Simulation summary

Task: estimate the optB88-vdW result for Ag8InGa2 (Cm) (remark: doubtful: it includes the strain energy of another functional's geometry).
Answer: mixing enthalpy with respect to C2/m Ag₈In₃ and C2/m Ag₈Ga₃ 2.806 meV/atom

Q: What does HSEsol give for Ba2Pd6CuP (R-3m)?
A: The calculated band gap is 0.0 eV.